Relaxed structures from a DFT study of these cases:
- a regular C-C bond with added N near the interface of SiO2 on the polar faces of 4H-SiC (model 4)
- a regular C-C bond near the interface of SiO2 on the polar faces of 4H-SiC (model 4)

They can include metastable forms and reference structures, such as a clean host or a free molecule. Learned potentials proposed many of the starting structures, and made any amorphous part.

A periodic cell (C92H8NO62Si118, charge +1), relaxed in r2SCAN:
281
Lattice="11.0972 0 0 -0.4268 11.089 0 -0.2095 -0.4619 25.8273" pbc="T T T"
C 8.889 4.12 0.64
C 10.218 9.213 0.552
C 1.65 0.392 0.708
C 9.743 1.122 0.717
C 6.717 1.916 0.685
C 0.766 3.328 0.71
C 7.181 9.962 0.68
C 4.185 10.665 0.74
C 3.774 2.574 0.829
C 5.926 4.714 0.807
C 2.952 5.532 0.777
C -0.038 6.277 0.76
C 8.052 7.03 0.786
C 5.076 7.735 0.823
C 2.188 8.56 0.763
Si 6.32 0.151 1.25
Si 0.356 1.607 1.341
Si 8.455 2.371 1.292
Si 10.598 4.567 1.337
Si 1.686 6.787 1.3
Si 9.775 7.519 1.303
Si 0.809 9.747 1.306
Si 8.925 10.458 1.251
Si 3.354 0.841 1.372
Si 2.484 3.816 1.352
Si 7.633 5.303 1.367
Si 4.65 6.005 1.358
Si 6.777 8.237 1.375
Si 5.45 3.055 1.513
Si 3.848 8.971 1.51
C 6.357 0.128 3.195
C 0.371 1.599 3.234
C 8.477 2.349 3.211
C 10.611 4.556 3.236
C 1.671 6.79 3.22
C 9.773 7.524 3.215
C 0.804 9.727 3.215
C 8.919 10.462 3.18
C 3.362 0.847 3.266
C 5.484 3.059 3.35
C 2.498 3.812 3.256
C 7.632 5.293 3.261
C 4.664 6.017 3.264
C 6.784 8.257 3.262
C 3.818 8.988 3.347
Si 9.758 1.104 3.834
Si -0.045 6.291 3.84
Si 10.192 9.24 3.842
Si 7.21 9.986 3.839
Si 1.651 0.364 3.863
Si 6.786 1.832 3.881
Si 3.767 2.573 3.909
Si 0.792 3.323 3.866
Si 8.911 4.061 3.866
Si 5.932 4.798 3.906
Si 2.941 5.542 3.86
Si 8.07 7.025 3.864
Si 5.094 7.744 3.907
Si 2.084 8.5 3.877
Si 4.237 10.728 3.891
C 9.762 1.104 5.742
C -0.049 6.284 5.739
C 10.193 9.245 5.741
C 7.209 9.986 5.744
C 1.657 0.369 5.761
C 6.787 1.836 5.778
C 3.785 2.578 5.791
C 0.798 3.319 5.76
C 8.915 4.055 5.76
C 5.933 4.798 5.787
C 2.94 5.542 5.756
C 8.065 7.02 5.756
C 5.084 7.756 5.784
C 2.081 8.504 5.764
C 4.232 10.727 5.78
Si 8.065 0.609 6.396
Si 5.077 1.354 6.418
Si 2.08 2.096 6.403
Si 10.191 2.824 6.389
Si 7.215 3.563 6.402
Si 4.219 4.305 6.394
Si 1.227 5.048 6.368
Si 9.342 5.784 6.375
Si 6.358 6.524 6.398
Si 3.367 7.268 6.382
Si 0.372 8.01 6.375
Si 8.485 8.752 6.372
Si 5.509 9.49 6.399
Si 2.517 10.231 6.389
Si -0.479 10.969 6.378
C -0.044 -0.112 8.28
C 8.066 0.61 8.3
C 5.08 1.35 8.331
C 2.091 2.108 8.31
C 10.193 2.823 8.304
C 7.217 3.562 8.305
C 4.224 4.3 8.29
C 1.228 5.048 8.262
C 9.336 5.782 8.272
C 6.346 6.524 8.285
C 3.366 7.269 8.275
C 0.371 8.011 8.275
C 8.482 8.752 8.27
C 5.506 9.491 8.307
C 2.519 10.233 8.288
Si 1.668 0.381 8.904
Si 9.766 1.096 8.931
Si 6.795 1.839 8.938
Si 3.806 2.584 8.942
Si 0.798 3.337 8.911
Si 8.922 4.062 8.924
Si 5.932 4.796 8.901
Si 2.939 5.537 8.863
Si -0.054 6.275 8.875
Si 8.052 7.021 8.878
Si 5.071 7.763 8.906
Si 2.087 8.504 8.883
Si 10.187 9.254 8.882
Si 7.217 9.981 8.928
Si 4.22 10.709 8.944
C 2.938 5.535 10.741
C 8.046 7.023 10.748
C 1.68 0.394 10.789
C 9.766 1.092 10.842
C 6.802 1.833 10.838
C 0.794 3.347 10.831
C 8.924 4.067 10.835
C 5.928 4.793 10.786
C -0.053 6.276 10.756
C 5.067 7.758 10.805
C 2.085 8.501 10.766
C 10.189 9.26 10.764
C 7.216 9.981 10.836
C 3.823 2.591 10.892
C 4.218 10.699 10.865
Si 1.656 6.769 11.34
Si 9.761 7.523 11.322
Si 0.377 1.602 11.424
Si 2.515 3.836 11.361
Si 7.628 5.309 11.409
Si 4.639 6.021 11.373
Si 6.785 8.254 11.421
Si 0.806 9.75 11.355
Si 6.362 0.115 11.48
Si 3.378 0.856 11.49
Si 8.509 2.341 11.486
Si 5.566 3.082 11.477
Si 10.612 4.597 11.488
Si 3.768 8.954 11.471
Si 8.921 10.446 11.505
C 9.747 7.518 13.14
N 5.831 3.148 13.221
C 4.612 5.959 13.245
C 1.663 6.737 13.185
C 0.796 9.752 13.197
C 0.371 1.602 13.287
C 2.353 3.873 13.324
C 7.601 5.339 13.292
C 6.783 8.248 13.316
C 6.346 0.14 13.387
C 3.347 0.704 13.442
C 8.541 2.346 13.409
C 3.751 8.871 13.444
C 10.573 4.645 13.494
C 8.922 10.407 13.538
Si 8.118 7.038 13.833
Si 1.586 0.31 13.911
C 3.115 2.954 13.922
Si 5.911 4.77 13.853
Si 2.913 5.612 13.886
Si -0.025 6.493 13.945
Si 5.118 7.648 13.917
Si 1.878 8.43 13.946
Si 10.322 9.085 13.947
Si 9.79 1.087 14.008
Si 6.823 1.889 13.968
Si 0.658 3.314 14.005
Si 8.838 4.132 14.011
Si 4.239 10.584 13.983
Si 7.147 9.94 14.065
C 3.598 1.877 14.401
C 0.362 8.01 15.171
H 4.075 1.757 15.366
O 8.449 6.981 15.447
O 5.658 4.824 15.474
O 2.804 5.467 15.498
O 5.391 7.43 15.527
O 1.414 0.4 15.55
O 10.006 1.179 15.65
O 6.879 1.979 15.599
O 0.768 3.027 15.629
O 8.6 4.339 15.637
O 4.263 10.539 15.62
O 6.792 9.835 15.693
Si 0.408 1.522 16.207
H 0.35 8.057 16.253
Si 8.467 5.731 16.491
Si 5.613 6.125 16.484
Si 5.481 10.163 16.634
Si 2.881 5.49 17.124
Si 6.708 1.863 17.211
O 7.039 5.958 17.276
O 9.791 5.722 17.397
O 6.248 0.361 17.529
O 1.436 6.104 17.527
O 4.315 6.215 17.454
O 5.479 2.849 17.553
O 0.554 1.467 17.784
O 4.91 9.158 17.784
O 3.159 4.082 17.869
O 7.998 2.044 18.187
Si -0.03 6.206 18.247
Si 4.436 3.418 18.648
O -0.365 7.762 18.568
O 10.482 10.38 19.137
Si 0.223 0.871 19.25
Si 4.58 9.601 19.328
O 3.931 -0.279 19.442
O 3.721 2.269 19.475
O 0.043 5.232 19.555
Si -0.027 8.951 19.617
O 5.363 4.308 19.657
O 1.577 9.002 19.745
O 10.097 1.784 19.809
Si 8.478 1.982 19.762
O 5.953 9.996 20.019
O 1.576 0.919 20.137
Si 3.198 0.947 20.195
O 2.24 6.463 20.223
O 4.02 8.35 20.193
O 7.898 3.392 20.358
Si 2.516 8.016 20.622
O 7.931 0.774 20.707
Si 6.418 3.895 20.84
Si 1.08 5.448 20.765
O 8.264 9.295 20.94
O 10.576 8.481 21.086
Si 7.066 10.355 21.09
O 1.812 4.149 21.402
O 5.793 2.598 21.57
O 8.563 6.756 21.711
O 3.656 1.062 21.755
Si 9.151 8.262 21.798
O 6.527 5.147 21.854
O 0.39 6.171 22.038
O 2.134 8.211 22.199
Si 4.575 2.152 22.513
O 6.558 10.086 22.609
Si 7.479 6.107 22.736
O 3.788 3.5 22.947
Si 2.45 4.368 22.9
Si 1.389 7.02 23.031
O 2.619 5.951 23.292
O 6.631 7.382 23.366
O 9.19 8.558 23.404
Si 6.25 8.95 23.731
O 5.215 1.537 23.878
O 8.227 5.174 23.875
O 4.643 9.038 23.946
O 7.659 2.547 24.044
O 2.973 -0.34 24.142
O 0.994 1.434 24.107
O 10.126 3.264 24.089
O 1.479 3.931 24.089
O -0.016 10.06 24.072
O 0.335 7.465 24.178
Si 10.378 8.68 24.512
Si 8.654 3.735 24.57
Si 1.475 0.007 24.677
Si 0.475 2.849 24.689
Si 6.277 2.275 24.856
Si 3.47 9.629 24.873
O 7.046 9.462 25.052
O 5.744 3.834 25.216
O 2.459 8.331 25.201
H 9.542 0.672 25.443
H 2.779 5.079 25.514
H -0.249 5.798 25.493
H 7.804 6.567 25.522
H 3.63 2.124 25.562
H 4.806 7.28 25.558

A periodic cell (C92H8NO62Si118, charge +1), relaxed in r2SCAN:
281
Lattice="11.0972 0 0 -0.4268 11.089 0 -0.2095 -0.4619 25.8273" pbc="T T T"
C 8.888 4.118 0.64
C 10.216 9.211 0.553
C 1.648 0.391 0.707
C 9.741 1.12 0.716
C 6.715 1.914 0.683
C 0.764 3.326 0.709
C 7.179 9.96 0.684
C 4.183 10.664 0.739
C 3.772 2.572 0.827
C 5.924 4.712 0.806
C 2.95 5.531 0.776
C -0.04 6.275 0.76
C 8.049 7.028 0.786
C 5.074 7.734 0.823
C 2.186 8.559 0.761
Si 6.318 0.15 1.25
Si 0.354 1.605 1.339
Si 8.453 2.369 1.29
Si 10.597 4.565 1.336
Si 1.684 6.785 1.299
Si 9.773 7.517 1.302
Si 0.807 9.745 1.304
Si 8.924 10.456 1.252
Si 3.352 0.839 1.371
Si 2.482 3.814 1.351
Si 7.631 5.301 1.365
Si 4.648 6.003 1.356
Si 6.774 8.235 1.376
Si 5.449 3.053 1.511
Si 3.846 8.97 1.508
C 6.354 0.127 3.194
C 0.369 1.597 3.233
C 8.474 2.347 3.21
C 10.608 4.554 3.235
C 1.669 6.788 3.218
C 9.77 7.522 3.214
C 0.801 9.725 3.213
C 8.917 10.46 3.179
C 3.36 0.845 3.265
C 5.481 3.057 3.349
C 2.496 3.81 3.255
C 7.628 5.291 3.26
C 4.661 6.015 3.263
C 6.781 8.254 3.262
C 3.816 8.986 3.346
Si 9.755 1.102 3.832
Si -0.047 6.289 3.838
Si 10.19 9.237 3.84
Si 7.208 9.984 3.837
Si 1.648 0.362 3.861
Si 6.783 1.83 3.88
Si 3.764 2.571 3.907
Si 0.789 3.321 3.865
Si 8.908 4.059 3.864
Si 5.928 4.795 3.905
Si 2.938 5.539 3.86
Si 8.067 7.022 3.862
Si 5.091 7.741 3.905
Si 2.082 8.498 3.874
Si 4.235 10.727 3.889
C 9.757 1.102 5.738
C -0.052 6.282 5.737
C 10.189 9.242 5.738
C 7.206 9.984 5.742
C 1.653 0.368 5.759
C 6.782 1.834 5.778
C 3.781 2.576 5.79
C 0.794 3.317 5.759
C 8.911 4.053 5.758
C 5.928 4.795 5.787
C 2.937 5.539 5.756
C 8.061 7.018 5.755
C 5.08 7.753 5.782
C 2.078 8.502 5.761
C 4.23 10.726 5.779
Si 8.062 0.607 6.393
Si 5.072 1.353 6.419
Si 2.077 2.095 6.402
Si 10.187 2.822 6.386
Si 7.211 3.561 6.4
Si 4.213 4.301 6.396
Si 1.224 5.047 6.368
Si 9.339 5.782 6.372
Si 6.354 6.521 6.396
Si 3.363 7.266 6.381
Si 0.369 8.008 6.373
Si 8.482 8.749 6.369
Si 5.507 9.486 6.395
Si 2.514 10.228 6.385
Si 10.614 10.966 6.372
C -0.051 -0.115 8.272
C 8.062 0.607 8.3
C 5.073 1.35 8.336
C 2.085 2.106 8.309
C 10.188 2.821 8.297
C 7.212 3.56 8.304
C 4.217 4.295 8.296
C 1.224 5.047 8.26
C 9.333 5.781 8.269
C 6.342 6.52 8.285
C 3.363 7.266 8.273
C 0.368 8.01 8.272
C 8.478 8.749 8.267
C 5.506 9.484 8.3
C 2.517 10.231 8.281
Si 1.661 0.377 8.893
Si 9.764 1.095 8.926
Si 6.791 1.836 8.931
Si 0.791 3.337 8.912
Si 8.921 4.061 8.917
Si 5.925 4.793 8.896
Si 2.932 5.536 8.873
Si -0.056 6.274 8.873
Si 8.048 7.018 8.874
Si 5.067 7.758 8.905
Si 2.085 8.503 8.88
Si 10.183 9.252 8.877
Si 7.213 9.976 8.925
Si 4.221 10.7 8.934
Si 3.792 2.582 8.953
C 2.931 5.534 10.745
C 8.04 7.02 10.746
C 1.667 0.387 10.771
C 9.764 1.09 10.838
C 6.801 1.833 10.844
C 0.783 3.348 10.815
C 8.92 4.067 10.829
C 5.924 4.789 10.791
C -0.057 6.278 10.753
C 5.066 7.75 10.803
C 2.083 8.505 10.761
C 10.182 9.258 10.756
C 7.214 9.979 10.835
C 4.227 10.681 10.847
C 3.801 2.58 10.929
Si 1.653 6.776 11.342
Si 9.758 7.522 11.318
Si 0.381 1.609 11.415
Si 5.55 3.076 11.414
Si 2.479 3.85 11.429
Si 7.628 5.308 11.399
Si 4.624 6.02 11.382
Si 6.78 8.251 11.421
Si 0.797 9.747 11.351
Si 6.359 0.106 11.482
Si 3.368 0.805 11.466
Si 8.516 2.343 11.475
Si 10.61 4.598 11.483
Si 3.769 8.943 11.473
Si 8.92 10.445 11.502
C 9.735 7.523 13.134
C 1.648 6.79 13.181
C 0.772 9.758 13.19
C 0.394 1.625 13.276
N 5.788 3.13 13.283
C 2.325 4.017 13.345
C 7.597 5.326 13.284
C 4.607 5.968 13.256
C 6.784 8.247 13.318
C 6.35 0.129 13.398
C 3.364 0.569 13.396
C 8.545 2.356 13.4
C 3.759 8.848 13.444
C 10.562 4.658 13.486
C 8.925 10.417 13.533
H 4.841 2.837 13.642
Si 8.117 7.039 13.827
Si 1.586 0.307 13.902
C 3.063 2.982 13.925
Si 5.923 4.849 13.888
Si 2.877 5.657 13.911
Si -0.028 6.508 13.937
Si 5.118 7.647 13.926
Si 1.863 8.454 13.946
Si 10.313 9.089 13.945
Si 9.819 1.097 13.996
C 3.453 1.845 14.028
Si 6.894 1.825 14.013
Si 0.691 3.358 13.998
Si 8.85 4.14 14.016
Si 4.243 10.539 14.012
Si 7.16 9.934 14.073
C 0.347 8.025 15.173
O 8.446 6.976 15.438
O 1.43 0.424 15.537
O 5.686 4.851 15.499
O 2.841 5.585 15.532
O 5.407 7.443 15.538
O 10.021 1.191 15.635
O 6.922 1.966 15.623
O 0.758 3.055 15.624
O 8.599 4.345 15.639
O 4.275 10.503 15.641
O 6.814 9.842 15.702
Si 0.424 1.546 16.195
H 0.328 8.07 16.254
Si 8.482 5.738 16.496
Si 5.633 6.156 16.518
Si 5.499 10.154 16.651
Si 2.907 5.534 17.15
Si 6.719 1.859 17.238
O 7.066 5.979 17.296
O 9.818 5.732 17.382
O 6.25 0.36 17.541
O 4.35 6.243 17.502
O 5.518 2.875 17.564
O 1.458 6.138 17.561
O 0.552 1.475 17.774
O 4.948 9.147 17.808
O 3.182 4.113 17.871
O 8.015 2.028 18.204
Si -0.018 6.223 18.255
Si 4.452 3.432 18.642
O -0.374 7.774 18.578
O 10.489 10.392 19.143
Si 0.233 0.883 19.243
Si 4.589 9.607 19.342
O 3.931 -0.281 19.429
O 3.74 2.271 19.456
O 0.044 5.245 19.559
Si -0.025 8.961 19.626
O 5.369 4.316 19.667
O 10.116 1.798 19.817
Si 8.496 1.986 19.778
O 1.579 9.002 19.753
O 5.946 10.029 20.044
O 1.589 0.932 20.124
Si 3.21 0.955 20.179
O 2.249 6.467 20.239
O 4.026 8.359 20.21
O 7.908 3.397 20.362
Si 2.52 8.021 20.634
O 7.96 0.779 20.731
Si 6.426 3.898 20.843
Si 1.082 5.454 20.77
O 8.256 9.288 20.941
O 10.577 8.494 21.095
Si 7.075 10.365 21.106
O 1.808 4.15 21.404
O 5.805 2.596 21.57
O 3.665 1.067 21.741
O 8.569 6.754 21.714
Si 9.151 8.263 21.8
O 6.533 5.146 21.861
O 0.39 6.177 22.042
O 2.135 8.215 22.21
Si 4.581 2.154 22.506
O 6.571 10.093 22.624
Si 7.484 6.109 22.739
O 3.794 3.503 22.937
Si 2.453 4.367 22.899
Si 1.389 7.021 23.038
O 2.618 5.949 23.297
O 6.634 7.383 23.366
O 9.187 8.558 23.407
Si 6.254 8.95 23.735
O 5.214 1.538 23.874
O 8.231 5.176 23.88
O 4.645 9.039 23.946
O 7.66 2.548 24.044
O 2.972 -0.34 24.14
O 0.988 1.43 24.106
O 10.128 3.268 24.089
O 1.489 3.921 24.091
O -0.015 10.056 24.072
O 0.333 7.462 24.184
Si 10.376 8.678 24.514
Si 8.655 3.736 24.57
Si 1.473 0.004 24.676
Si 0.476 2.847 24.688
Si 6.276 2.274 24.853
Si 3.47 9.629 24.871
O 7.048 9.457 25.058
O 5.742 3.833 25.215
O 2.459 8.329 25.199
H 9.539 0.669 25.443
H 2.777 5.077 25.513
H -0.253 5.795 25.492
H 7.8 6.566 25.522
H 3.628 2.122 25.561
H 4.805 7.278 25.557

A periodic cell (C92H8NO62Si118, net moment 1 μB), relaxed in r2SCAN:
281
Lattice="11.0972 0 0 -0.4268 11.089 0 -0.2095 -0.4619 25.8273" pbc="T T T"
C 8.889 4.116 0.643
C 10.217 9.21 0.55
C 1.649 0.389 0.706
C 9.742 1.119 0.714
C 6.717 1.914 0.684
C 0.766 3.325 0.707
C 7.179 9.962 0.677
C 4.184 10.661 0.737
C 3.773 2.57 0.826
C 5.925 4.712 0.808
C 2.95 5.529 0.774
C -0.04 6.274 0.756
C 8.049 7.028 0.786
C 5.073 7.732 0.82
C 2.186 8.556 0.759
Si 6.318 0.149 1.252
Si 0.355 1.603 1.34
Si 8.455 2.367 1.295
Si 10.598 4.564 1.339
Si 1.684 6.783 1.3
Si 9.773 7.516 1.304
Si 0.808 9.743 1.306
Si 8.923 10.455 1.252
Si 3.353 0.837 1.372
Si 2.483 3.812 1.353
Si 7.631 5.3 1.369
Si 4.648 6.002 1.359
Si 6.773 8.235 1.375
Si 5.449 3.053 1.513
Si 3.845 8.967 1.509
C 6.352 0.125 3.191
C 0.368 1.594 3.23
C 8.474 2.345 3.208
C 10.608 4.552 3.233
C 1.667 6.785 3.216
C 9.769 7.519 3.212
C 0.8 9.721 3.211
C 8.915 10.457 3.177
C 3.359 0.842 3.262
C 5.48 3.056 3.346
C 2.495 3.808 3.253
C 7.628 5.29 3.259
C 4.659 6.013 3.261
C 6.779 8.253 3.259
C 3.813 8.982 3.343
Si 9.754 1.099 3.835
Si -0.049 6.286 3.843
Si 10.188 9.234 3.843
Si 7.205 9.982 3.841
Si 1.647 0.359 3.863
Si 6.783 1.829 3.882
Si 3.763 2.569 3.909
Si 0.788 3.319 3.867
Si 8.908 4.057 3.868
Si 5.928 4.794 3.908
Si 2.936 5.537 3.862
Si 8.066 7.021 3.867
Si 5.089 7.739 3.91
Si 2.08 8.493 3.879
Si 4.233 10.723 3.892
C 9.754 1.098 5.734
C -0.054 6.278 5.737
C 10.186 9.238 5.735
C 7.201 9.98 5.74
C 1.65 0.361 5.753
C 6.781 1.832 5.771
C 3.78 2.572 5.783
C 0.791 3.313 5.754
C 8.909 4.051 5.756
C 5.928 4.795 5.782
C 2.934 5.536 5.751
C 8.059 7.016 5.755
C 5.076 7.749 5.783
C 2.075 8.496 5.761
C 4.225 10.72 5.774
Si 8.057 0.604 6.396
Si 5.072 1.347 6.415
Si 2.074 2.09 6.4
Si 10.185 2.818 6.39
Si 7.209 3.558 6.404
Si 4.213 4.301 6.393
Si 1.222 5.041 6.373
Si 9.337 5.779 6.379
Si 6.351 6.52 6.403
Si 3.36 7.258 6.391
Si 0.366 8.003 6.379
Si 8.478 8.747 6.375
Si 5.501 9.483 6.402
Si 2.51 10.222 6.389
Si 10.609 10.962 6.374
C -0.06 -0.121 8.266
C 8.054 0.604 8.292
C 5.074 1.342 8.313
C 2.083 2.098 8.293
C 10.185 2.815 8.294
C 7.21 3.558 8.3
C 4.22 4.295 8.277
C 1.222 5.037 8.26
C 9.33 5.777 8.271
C 6.339 6.521 8.285
C 3.357 7.253 8.28
C 0.363 8.003 8.273
C 8.471 8.747 8.268
C 5.495 9.482 8.304
C 2.509 10.221 8.281
Si 1.653 0.372 8.889
Si 9.753 1.089 8.928
Si 6.784 1.836 8.935
Si 3.8 2.58 8.928
Si 0.792 3.325 8.916
Si 8.918 4.055 8.926
Si 5.922 4.792 8.905
Si 2.932 5.515 8.888
Si -0.056 6.266 8.882
Si 8.044 7.016 8.883
Si 5.059 7.755 8.918
Si 2.08 8.49 8.892
Si 10.177 9.248 8.884
Si 7.204 9.976 8.932
Si 4.21 10.705 8.941
C 8.039 7.022 10.749
C 1.654 0.382 10.754
C 9.744 1.082 10.831
C 6.791 1.836 10.828
C 3.826 2.578 10.829
C 0.788 3.325 10.81
C 8.922 4.061 10.83
C 5.922 4.794 10.784
C 2.932 5.492 10.76
C -0.052 6.265 10.756
C 5.051 7.754 10.813
C 2.077 8.482 10.77
C 10.177 9.253 10.759
C 7.196 9.981 10.836
C 4.201 10.699 10.852
Si 9.761 7.513 11.321
Si 0.8 9.741 11.348
Si 3.348 0.871 11.44
Si 0.356 1.591 11.409
Si 2.512 3.762 11.439
Si 7.627 5.303 11.408
Si 4.622 6.011 11.39
Si 1.666 6.735 11.362
Si 6.769 8.252 11.427
Si 6.339 0.126 11.478
Si 8.497 2.339 11.485
Si 5.545 3.08 11.465
Si 10.624 4.577 11.485
Si 3.754 8.965 11.481
Si 8.904 10.44 11.508
C 9.761 7.51 13.136
N 5.807 3.169 13.206
C 1.709 6.665 13.208
C 0.811 9.747 13.187
C 3.276 0.942 13.342
C 0.325 1.581 13.266
C 7.625 5.339 13.288
C 4.61 5.973 13.26
C 6.769 8.256 13.32
C 6.314 0.18 13.384
C 8.523 2.352 13.409
C 2.511 3.626 13.35
C 10.626 4.615 13.48
C 3.733 8.959 13.45
C 8.898 10.403 13.533
Si 5.921 4.792 13.841
Si 8.121 7.048 13.823
Si 1.584 0.342 13.868
Si 2.933 5.409 13.896
Si 0.001 6.469 13.932
Si 5.085 7.682 13.923
Si 1.896 8.403 13.93
Si 10.332 9.085 13.942
Si 9.77 1.084 14
Si 6.797 1.922 13.967
C 3.253 2.37 13.988
Si 0.761 3.273 13.971
Si 8.877 4.13 14.005
Si 4.15 10.758 13.977
Si 7.105 9.962 14.06
C 3.663 2.426 15.229
C 0.371 8 15.156
O 8.446 7.004 15.441
O 1.402 0.384 15.512
O 5.707 4.86 15.47
O 2.826 5.42 15.531
O 5.377 7.464 15.534
O 9.993 1.158 15.643
O 6.871 2.03 15.604
O 0.742 3.013 15.613
O 8.634 4.361 15.632
O 4.191 10.626 15.611
O 6.729 9.891 15.688
H 3.754 3.108 16.045
Si 0.405 1.508 16.174
H 0.377 8.051 16.238
Si 8.481 5.752 16.479
Si 5.635 6.157 16.474
Si 5.409 10.239 16.609
Si 2.902 5.518 17.14
Si 6.695 1.91 17.209
O 7.059 5.989 17.279
O 9.804 5.752 17.394
O 6.17 0.429 17.526
O 1.46 6.154 17.541
O 4.346 6.23 17.463
O 5.552 2.97 17.629
O 0.552 1.446 17.758
O 4.863 9.214 17.761
O 3.165 4.14 17.959
O 8.006 2.023 18.18
Si -0.015 6.23 18.239
O -0.365 7.777 18.591
Si 4.461 3.477 18.703
Si 0.228 0.888 19.232
O 10.488 10.395 19.164
Si 4.576 9.628 19.314
O 3.924 -0.265 19.474
O 3.772 2.281 19.487
O 0.067 5.246 19.544
Si -0.02 8.965 19.633
Si 8.482 1.981 19.749
O 5.346 4.363 19.748
O 10.103 1.8 19.8
O 1.583 9.012 19.758
O 5.964 10.007 19.99
O 1.581 0.963 20.122
Si 3.201 0.978 20.199
O 2.267 6.474 20.232
O 4.033 8.371 20.19
O 7.894 3.388 20.353
Si 2.533 8.029 20.624
O 7.949 0.772 20.708
Si 1.101 5.458 20.753
Si 6.431 3.897 20.875
O 8.258 9.284 20.935
O -0.512 8.502 21.108
Si 7.068 10.355 21.075
O 1.829 4.159 21.399
O 5.809 2.591 21.595
O 8.582 6.757 21.728
O 3.638 1.091 21.767
Si 9.155 8.27 21.803
O 6.559 5.131 21.905
O 0.405 6.179 22.026
O 2.149 8.219 22.204
Si 4.575 2.163 22.525
O 6.551 10.08 22.593
Si 7.504 6.112 22.761
Si 2.455 4.377 22.901
O 3.8 3.519 22.958
Si 1.394 7.028 23.027
O 2.619 5.958 23.301
O 6.644 7.384 23.379
O 9.183 8.573 23.409
Si 6.252 8.954 23.728
O 5.209 1.539 23.888
O 8.259 5.185 23.9
O 4.644 9.033 23.944
O 7.658 2.555 24.043
O 2.974 -0.346 24.139
O 1.005 1.434 24.105
O 10.127 3.251 24.091
O 1.476 3.931 24.08
O -0.016 10.062 24.071
O 0.329 7.469 24.168
Si 10.376 8.683 24.513
Si 8.661 3.732 24.579
Si 1.478 0.005 24.677
Si 0.48 2.846 24.689
Si 6.278 2.276 24.859
Si 3.471 9.624 24.872
O 7.042 9.479 25.048
O 5.747 3.837 25.216
O 2.456 8.327 25.196
H 9.538 0.669 25.441
H 2.778 5.075 25.511
H -0.252 5.795 25.489
H 7.801 6.566 25.523
H 3.628 2.12 25.559
H 4.804 7.275 25.555
